Calculated properties

Formula; Case; Method; Remark; Result
Ni_5/α-Al2O3(0001) (clean surface); lowest form found, unreacted with the surface; rev-vdW-DF2; "the same calculation in r2SCAN+rVV10 missed its lab check; the flat form isn't level"; "E_b/n relative to isolated adatoms (positive = attractive) 1.50 eV; adatom detachment energy (one atom, final state an isolated adatom) 1.93 eV; formation energy per metal atom (reference: bulk metal) 1.60 eV; reaction energy for dissociation into adsorbed fragments of 3 and 2 atoms 2.03 eV"
Cu_4/Si(100)-(2×1) with each dimer capped by one NH2 and one H, all NH2 groups lying along one side of the row; lowest form found, unreacted with the surface; rev-vdW-DF2; "the same calculation in r2SCAN+rVV10 missed its lab check; an atom lies within the surface; may include a change of the surface itself; includes the cost of raising sunken adatoms to the surface; rests on an intact structure that is metastable against reacting with the surface"; "E_b/n relative to isolated adatoms (positive = attractive) 0.67 eV; adatom detachment energy (one atom, final state an isolated adatom) 0.67 eV"
6-atom Al cluster on Ru(0001), with a full layer of H in fcc hollows; lowest form found, unreacted with the surface; r2SCAN+rVV10; "this method missed its lab check; a larger cell may hold a lower, longer shape; rests on an intact structure that is metastable against reacting with the surface"; "E_b/n relative to isolated adatoms (positive = attractive) 0.56 eV; adatom detachment energy (one atom, final state an isolated adatom) 0.79 eV; formation energy per metal atom (reference: bulk metal) 0.17 eV; energy released per atom on forming the adsorbed cluster from free gas-phase atoms (positive if exothermic) 3.57 eV; reaction energy for dissociation into adsorbed fragments of 4 and 2 atoms 0.65 eV; reaction energy for dissociation into adsorbed fragments of 3 and 3 atoms 0.45 eV"
a 3-atom Pd cluster on TiN(111), with a full layer of NH in the places of the next N; lowest form found, unreacted with the surface; r2SCAN+rVV10; "this method missed its lab check; an idealized termination"; "E_b/n relative to isolated adatoms (positive = attractive) 0.64 eV; adatom detachment energy (one atom, final state an isolated adatom) 1.39 eV; energy released per atom on forming the adsorbed cluster from free gas-phase atoms (positive if exothermic) 2.14 eV"
Au_3 on clean β-Si3N4(0001); lowest form found, unreacted with the surface; DFT-PBEsol; "the same calculation in r2SCAN+rVV10 missed its lab check; the surface is metastable, as it has a lower form; the flat form isn't level"; "E_b/n relative to isolated adatoms (positive = attractive) 0.67 eV; adatom detachment energy (one atom, final state an isolated adatom) 0.83 eV; formation energy per metal atom (reference: bulk metal) 0.38 eV; energy released per atom on forming the adsorbed cluster from free gas-phase atoms (positive if exothermic) 3.35 eV"
Zn_4/m-HfO2(-111) (clean surface); lowest form found, unreacted with the surface; DFT-PBEsol; the same calculation in r2SCAN+rVV10 missed its lab check; "E_b/n relative to isolated adatoms (positive = attractive) 0.29 eV; adatom detachment energy (one atom, final state an isolated adatom) 0.38 eV; formation energy per metal atom (reference: bulk metal) 0.92 eV; energy released per atom on forming the adsorbed cluster from free gas-phase atoms (positive if exothermic) 0.67 eV; reaction energy for dissociation into adsorbed fragments of 2 and 2 atoms 0.78 eV"
Al_6 on clean Ta-terminated θ-TaN(0001); lowest form found, unreacted with the surface; RPBE; the same calculation in r2SCAN+rVV10 missed its lab check; "E_b/n relative to isolated adatoms (positive = attractive) 0.54 eV; formation energy per metal atom (reference: bulk metal) -0.84 eV; energy released per atom on forming the adsorbed cluster from free gas-phase atoms (positive if exothermic) 4.00 eV; reaction energy for dissociation into adsorbed fragments of 3 and 3 atoms 1.27 eV"
6-atom Rh cluster on α-cristobalite SiO2(101) with 4.9 F per 100 Å²; lowest form found, unreacted with the surface; rev-vdW-DF2; "the same calculation in r2SCAN+rVV10 missed its lab check; an atom lies within the surface"; E_b/n relative to isolated adatoms (positive = attractive) 2.41 eV